## Hf3TiNb2N6 (space group C2/m, No. 12), (100) face, 6.7 Å thick film
DFT-PBE results
work function: 2.48 eV